Si_C substitutional defect near the nitrided SiO2/4H-SiC(11-20) interface, 3.8 Å past interface 2 into 4H-SiC, position bonded to 4 silicon atoms by TASK (remark: one site in one model; shallow levels aren't counted) → stable charge state in the p-type limit (E_F at the top of the 4H-SiC valence band) 1 e, thermodynamically stable charge state with the Fermi level at the 4H-SiC CBM 0.00 e